Calculated properties

Task: estimate the PBEsol result for tetragonal NbZrHf2N4 (space group No. 119) (remark: without LO-TO splitting).
Answer: top optical phonon 551 cm-1

Task: estimate the HLE17 result for the tetragonal AuSrAs(110) surface (space group No. 109) (4.6 Å thick film).
Answer: electron affinity 3.73 eV